At the HISS level, V_O defect in the interface region of a-ZrO2 on a-Al2O3 (a-Al2O3 side, 1.1 Å from interface 2, local coordination 2 Al + 1 Zr) (remark: one site in one model; a lower structure may be missing; the same calculation in HSE06 missed its lab check) shows a trap energy ET − EV for the +2/0 transition, with respect to the a-ZrO2 valence band of 4.59 eV.

At the r2SCAN+rVV10//PBE0-D3(BJ) level, the gas-phase reaction WH2Cp2 → WHCp2 + H (remark: not checked against measurements) shows a ΔHr(T = 298 K) of 303.9 kJ/mol.

According to harmonic transition-state theory on rev-vdW-DF2, RuO4* dissociation to RuO3* + O* on O/Ru(0001) with an initial coverage of 5.9 O atoms/nm² (periodic surface cell of 1.02 square nanometres) (remark: this method missed its lab check on clean surfaces' barriers; a bond is so stretched that an adsorbate may be little more than its pieces; an adsorbed state may be short-lived; a ligand has nearly left the adsorbed molecule; no saddle was found on the path; may be too fast, as any rise to the separated fragments isn't counted) has a decadic logarithm of the forward rate coefficient in s⁻¹ at 200 °C of 13.0, a decadic logarithm of the forward rate coefficient in s⁻¹ at 300 °C of 13.0 and a decadic logarithm of the forward rate coefficient in s⁻¹ at 400 °C of 13.1.

At the RPBE//rev-vdW-DF2 level, the reaction Rh(EtCp)(cod)(g) + 9/4 CH3CH2OH(g) → Rh(s) + 9/4 CH2CO(g) + 15/2 C2H4(g) (cod: 1,5-cyclooctadiene) (remark: this method missed its lab check, putting depositions too far uphill) shows a ZPE-uncorrected reaction energy (electronic energies only) of 5.38 eV, a free energy change of the reaction at 200 °C, 1 bar of each gas of -0.86 eV, a free energy change of the reaction at 300 °C, 1 bar of each gas of -2.00 eV and a free energy change of the reaction at 400 °C, 1 bar of each gas of -3.12 eV.